DFT results

[r2SCAN+SOC] Y₃GaInN₅ (Imm2): calculated smallest direct gap = 1.086 eV